Zr₂PdAl (110) (P4/mmm, no. 123), t_film = 6.4 Å
functional: HSE12s
computed band gap: 0.00 eV

Ag₂TlAsS₄ (010) (I222, no. 23), t_film = 6.8 Å
functional: HISS
computed band gap: 2.89 eV

YPdAuIn (F-43m), (110) surface, 4.8 Å film
functional: HSE
computed band gap: 0.00 eV

Nb₃Ge₂ (P4/mbm, no. 127)
functional: HSE03
computed band gap: 0.00 eV

BaPd2Sb2, (100) film, about 7 Å thick, with Ni for the outermost Pd
functional: HSEsol
computed band gap: 0.00 eV

La₂Cu₂GeSn (112̄0) (P6̄m2, no. 187), t_film = 8.8 Å
functional: GGA-PBEsol
computed band gap: 0.00 eV

BiSeI (P2₁/m, no. 11), 2D sheet, layer number N = 1
functional: HSE06+D3
computed band gap: 2.17 eV
experimental value: bulk BiSeI (Pnma): optical gap 1.28 eV (optical absorption)

Ca2SnS2O2 (Pbam)
functional: TPSSh
computed band gap: 1.70 eV

Hf₂NiZnN (101) (P4/nmm, no. 129), t_film = 13.0 Å
functional: HSE
computed band gap: 0.00 eV

NiHfAs2 (P4/nmm), (100) surface, 5.7 Å film
functional: DFT-LDA
computed band gap: 0.00 eV

Sc4NiCu3 (P4/mmm), (110) surface, 4.5 Å film
functional: HISS
computed band gap: 0.00 eV

MgCdRh₈Zn₄Ge₂ (I4/mmm, no. 139)
functional: BEEF-vdW
computed band gap: 0.00 eV

ordered Hf₀.₅Ti₀.₅N (101̄0) (P3̄m1, no. 164), t_film = 8.9 Å
functional: GGA-PBEsol
computed band gap: 0.00 eV

KNOF2 (Pnma)
functional: HSE
computed band gap: 5.07 eV

MoNiB₂ (010) (P2₁/m, no. 11), t_film = 7.6 Å
functional: DFT-LDA
computed band gap: 0.00 eV

Hf₂AlB₆ (P6/mmm, no. 191)
functional: HSE
computed band gap: 0.00 eV

YAgCu (110) (I4mm, no. 107), t_film = 7.5 Å
functional: HSE
computed band gap: 0.00 eV

Cu₃Al (112̄0) (P3m1, no. 156), t_film = 4.0 Å
functional: r2SCAN+D4
computed band gap: 0.00 eV

Au₆Sn₂BiSb₃ (Amm2, no. 38)
functional: GGA-PBEsol
computed band gap: 0.00 eV

Rb₂NiCl₅ (100) (I4mm, no. 107), t_film = 17.6 Å
functional: HSE
remark: doubtful: two programs disagree under PBEsol
computed band gap: 1.73 eV

Ag₂Cu₇ (100) (C2/m, no. 12), t_film = 5.2 Å
functional: GGA-PBEsol
computed band gap: 0.00 eV

ZnNbF6 (P312), (11-20) surface, 10.0 Å film
functional: GGA-PBEsol
computed band gap: 0.00 eV

CsTlF₂ (001) (C2/m, no. 12), t_film = 5.4 Å
functional: HSE
computed band gap: 4.76 eV

CaMgSb (100) (I4/mmm, no. 139), t_film = 4.4 Å
functional: HISS
computed band gap: 0.62 eV

Na3LiWO5 (P-1), (010) surface, 11.4 Å film
functional: r2SCAN+D3(BJ)
computed band gap: 3.68 eV

Cu₃SnSb (P2₁/m, no. 11)
functional: AM05
computed band gap: 0.00 eV

Ir₂Co₃Ag (112̄0) (P3m1, no. 156), t_film = 4.0 Å
functional: PBEsol+DMFT
computed band gap: 0.00 eV

InAl₂As₂Sb (Cm, no. 8)
functional: HSEsol
computed band gap: 1.62 eV

Fe₃Ga₂, (101̄1) slab, approximately 8 Å thick, with Ru on the outermost Fe sites
functional: HSE
computed band gap: 0.00 eV

Ag₂CuAl₂ (101̄1) (R3̄m, no. 166), t_film = 4.9 Å
functional: HISS
computed band gap: 0.00 eV

ordered TlCl₀.₆Br₀.₄ (010) (C2/m, no. 12), t_film = 4.4 Å
functional: r²SCAN
computed band gap: 3.97 eV

MgYAu₂Zn₂ (112̄0) (P3̄m1, no. 164), t_film = 8.9 Å
functional: HSEsol
computed band gap: 0.00 eV